Computed values

[r2SCAN+rVV10] suredaite (SnPbS₃): bulk modulus B0 = 37 GPa
[r2SCAN meta-GGA] HgBaNaSb (P4/nmm, no. 129): crystal density = 6.40 g cm⁻³, energy above the convex hull of competing phases = 43 meV atom⁻¹, cohesive energy = 2.31 eV atom⁻¹
[PBEsol+DMFT at 600 K with a fixed double counting, paramagnetic] Rh₄NiY₂B₄ (Fmmm, no. 69): band gap of the paramagnetic state from DMFT = 0.0 eV, DMFT mass enhancement = 1.08, Sommerfeld coefficient γ per formula unit from DMFT = 11.4 mJ/(mol K²), highest DMFT-calculated instantaneous local moment along the quantization axis = 1.26 Bohr magnetons, largest long-lived local moment of the paramagnet along a single axis from dynamical mean-field theory = 0.06 Bohr magnetons
[HSE06 hybrid DFT] AgHf₂O₆B (P2₁/c, no. 14): V/N = 11.4 Å³ per atom
[r2SCAN meta-GGA] RuAlO₃ (P1̄, no. 2), treated as non-magnetic: crystal density = 6.10 g cm⁻³, cohesive energy = 5.71 eV atom⁻¹
[r2SCAN+rVV10] Sn₃Sb₂Te₆ (R3̄m, no. 166): V/N = 32.7 Å³ per atom
[r2SCAN+rVV10] simple cubic elemental bismuth (Pm3̄m, no. 221): ΔEf = 0.05 eV atom⁻¹
[PBEsol+DMFT at 600 K with a fixed double counting] RhCoSi (Cmcm, no. 63), double counting: fixed, bands: pbesol, kelvin: 600: magnetic-ion contribution to the states at the poorer edge of the DMFT gap (0 if there is no gap or a wide band sets it) = 0.00 %
[r2SCAN+DMFT at 600 K with a fixed double counting] PtRh₂Cr (P4/mmm, no. 123), double counting: fixed, bands: r2scan, kelvin: 600: magnetic-ion contribution to the states at the poorer edge of the DMFT gap (0 if there is no gap or a wide band sets it) = 0.00 %
[r2SCAN meta-GGA] Cr₆B (Cmcm, no. 63): ΔEf = 0.00 eV atom⁻¹
[r2SCAN+rVV10] TaNF₂ (Pnma, no. 62): ΔEf = -2.53 eV atom⁻¹
[r2SCAN+rVV10] divanadium pentoxide (C2/c, no. 15): ΔEf = -2.46 eV atom⁻¹ [expt.: V2O5 (orthorhombic, Pmmn): formation enthalpy -1558 kJ/mol (298 K)]